At the DFT (r2SCAN) level, the point defect Zn_In in TiIn3Sc3Se8 [No. 166] (1 in 6) shows a lattice parameter a of 7.682 Å, a c-axis lattice parameter of 22.11 Å, an avg. dopant–NN distance (6 neighbors) of 2.921 Å and an atomic volume change ΔΩ/Ω_0 of -3.315 %.
At the r2SCAN+SOC level, the point defect Tl_Ga in Ga2In6Sr [No. 123] (1 in 8) shows a density of states N(E) averaged over approximately E_F ± 0.4 eV of 0.406 states/eV per atom.
At the DFT (PBEsol) level, Sb substituting for Sn in SnGe5Si2 [Pmm2] (1 in 4) shows a substitution energy E_sub of 0.67 eV.
At the DFT (r2SCAN) level, the point defect Au_Ag in Ag2Pd9Sc [No. 123] (1 in 8) shows a substitution energy E_sub of -0.16 eV.
At the DFT (r2SCAN) level, Pd8VTi3 [No. 12] shows an average distance from V to its 12 nearest neighbors of 2.754 Å and an average distance from Ti to its 12 nearest neighbors of 2.768 Å.
At the hybrid DFT (HSE06) level, the point defect As_S in La2SrS2F4 [No. 139] (1 in 8) shows a computed maximum bandgap in the neighbourhood of the Fermi energy of 1.123 eV, a computed highest occupied to lowest unoccupied eigenvalue gap of 1.123 eV, a net spin magnetisation per cell of 1 μB and a largest local magnetic moment (spin contribution) of 0.593 μB.
At the DFT (PBEsol) level, the (010) surface plane of Mn2ScYCSi2 [No. 8] (9.2 Å film) shows an E_surf of 2.34 J m-2.
According to hybrid DFT (HSE06), the (100) surface plane of PtNaCsAs2 [No. 63] (13.6 Å film) has a nearest-neighbor distance averaged over all atoms of 2.748 Å, a vertical distance between the film's topmost and bottommost nuclei of 12.09 Å and a shortest interatomic contact of 2.420 Å.
According to HSE12, the (100) surface plane of Sn3In8 [No. 12] (10.2 Å film) has a work function φ of 3.86 eV.
According to DFT (r2SCAN), Cu4Au8Ba [No. 12] has a lattice parameter a of 10.65 Å, a unit cell dimension b of 9.206 Å and a c-axis lattice parameter of 5.348 Å.
According to hybrid DFT (HSE06), the (11-20) surface plane of MoVN2 [No. 187] (4.2 Å film) has a work function φ of 4.04 eV.
According to DFT (r2SCAN), the (010) surface of Ba2AuN2 [C2/c] (8.5 Å film) has an E_surf of 0.55 J m-2.